cubic ordered LiZnAs0.25P0.75 (space group P-43m); PBE+D3(BJ) (remark: doubtful: it includes the strain energy of another functional's geometry); alloy formation enthalpy from the F-43m parent compounds LiZnP and LiZnAs: 3.491 meV/atom